Simulation summary

crystal & symmetry & system & theory & N(E) within ~0.2 eV of EF [states/eV per atom] \\
\hline
(010) TiZrSi₂ surface & Pmc2₁ & 10.3 Å thick & GGA-PBE & 0.723 \\